Computed values

An In atom (bonded to 6 O; 2.71 Å from the defect) at interstitial H (charge +1; as a hydroxyl; nearest metals Zn at 2.4 Å, In at 2.6 Å, In at 2.7 Å, In at 3.0 Å and In at 3.1 Å) in amorphous oxide of In and Zn in the atomic ratio 5:1 was studied in LAK on r²SCAN geometries (remark: such values missed their lab check, which had only other elements; a learned potential made the glass), where its quadrupole coupling C_Q of ¹¹⁵In equals 189 MHz. Within LAK on r²SCAN geometries, an In atom (bonded to 6 O at 2.12 to 2.31 Å) in amorphous indium gallium zinc oxide with an atomic ratio of In:Ga:Zn = 1:4:1 (defect-free, melt-quenched sample 6) (remark: such values missed their lab check, which had only other elements; a learned potential made the glass) is found to have a quadrupole coupling C_Q of ¹¹⁵In of -131 MHz. Within LAK on r²SCAN geometries, an In atom (bonded to 6 O at 2.12 to 2.34 Å) in amorphous oxide of In and Zn in the atomic ratio 1:2 (defect-free, melt-quenched sample 6) (remark: such values missed their lab check, which had only other elements; a learned potential made the glass; the sign means little, as η is near 1) is found to have a quadrupole coupling C_Q of ¹¹⁵In of -103 MHz. Within LAK on r²SCAN geometries, an In atom (bonded to 5 O at 2.08 to 2.27 Å) in amorphous In-Ga-Zn oxide (In:Ga:Zn = 3:1:1) (defect-free, quenched sample 5) (remark: such values missed their lab check, which had only other elements; a learned potential made the glass) is found to have a quadrupole coupling C_Q of ¹¹⁵In of -187 MHz. An In atom (bonded to 5 O; 3.12 Å from the defect) at interstitial H (charge -1; as H on metal; nearest metals Zn at 1.7 Å, In at 1.9 Å, In at 3.1 Å, Zn at 3.2 Å and In at 3.2 Å) in amorphous In-Ga-Zn oxide (In:Ga:Zn = 4:1:1) was studied in LAK on r²SCAN geometries (remark: such values missed their lab check, which had only other elements; a learned potential made the glass; usually not the lowest form at this charge), where its quadrupole coupling C_Q of ¹¹⁵In equals 66 MHz. An In atom (neighbours O at 2.05, 2.07, 2.14, 2.16 and 2.28 Å; nearest metal Ga at 2.85 Å; 2.43 Å from the defect) at an O vacancy (charge +2; the missing O was bonded to 4 In; nearest metals In at 2.4 Å, In at 2.4 Å, In at 2.6 Å, In at 2.7 Å and Ga at 3.3 Å) in amorphous indium gallium zinc oxide with an atomic ratio of In:Ga:Zn = 3:2:1 was studied in HSE06 on r²SCAN geometries (remark: such values missed their lab check, which had only other elements; a learned potential made the glass; includes a lasting rearrangement of the glass), where its quadrupole coupling C_Q of ¹¹⁵In equals 274 MHz and its field-gradient asymmetry η equals 0.74. Within LAK on r²SCAN geometries, an In atom (bonded to 6 O at 2.08 to 2.34 Å) in amorphous oxide of In and Ga in the atomic ratio 3:1 (defect-free, melt-quenched sample 8) (remark: such values missed their lab check, which had only other elements; a learned potential made the glass) is found to have a quadrupole coupling C_Q of ¹¹⁵In of 159 MHz. Within LAK on r²SCAN geometries, an In atom (bonded to 5 O at 2.06 to 2.39 Å) in amorphous indium gallium zinc oxide with an atomic ratio of In:Ga:Zn = 2:1:2 (defect-free, melt-quenched sample 5) (remark: such values missed their lab check, which had only other elements; a learned potential made the glass; the sign means little, as η is near 1) is found to have a quadrupole coupling C_Q of ¹¹⁵In of -308 MHz. Within LAK on r²SCAN geometries, an In atom (bonded to 5 O at 2.05 to 2.17 Å) in amorphous oxide of In and Ga in the atomic ratio 1:2 (defect-free, melt-quenched sample 6) (remark: such values missed their lab check, which had only other elements; a learned potential made the glass) is found to have a quadrupole coupling C_Q of ¹¹⁵In of -273 MHz. An In atom (bonded to 5 O at 2.06 to 2.30 Å) in amorphous oxide of In and Zn in the atomic ratio 2:1 (defect-free, melt-quenched sample 7) was studied in r²SCAN with semicore states (remark: such values missed their lab check, which had only other elements; a learned potential made the glass), where its quadrupole coupling C_Q of ¹¹⁵In equals 236 MHz. An In atom (bonded to 6 O; 3.50 Å from the defect) at interstitial H (charge -1; as H on metal; nearest metals Ga at 1.7 Å, In at 1.9 Å, Ga at 2.9 Å, Ga at 3.0 Å and In at 3.5 Å) in amorphous oxide of In and Ga in the atomic ratio 1:1 was studied in LAK on r²SCAN geometries (remark: such values missed their lab check, which had only other elements; a learned potential made the glass; usually not the lowest form at this charge), where its quadrupole coupling C_Q of ¹¹⁵In equals -278 MHz. Within r²SCAN with semicore states, an In atom (bonded to 5 O at 2.08 to 2.25 Å) in amorphous indium gallium zinc oxide with an atomic ratio of In:Ga:Zn = 10:1:1 (defect-free, melt-quenched sample 5) (remark: such values missed their lab check, which had only other elements; a learned potential made the glass) is found to have a quadrupole coupling C_Q of ¹¹⁵In of 341 MHz. An In atom (bonded to 6 O at 2.10 to 2.22 Å) in am-In2O3 (defect-free, melt-quenched sample 7) was studied in LAK on r²SCAN geometries (remark: such values missed their lab check, which had only other elements; a learned potential made the glass), where its quadrupole coupling C_Q of ¹¹⁵In equals 132 MHz. An In atom (bonded to 6 O at 2.12 to 2.37 Å) in amorphous oxide of In and Zn in the atomic ratio 1:3 (defect-free, melt-quenched sample 5) was studied in LAK on r²SCAN geometries (remark: such values missed their lab check, which had only other elements; a learned potential made the glass), where its quadrupole coupling C_Q of ¹¹⁵In equals 131 MHz.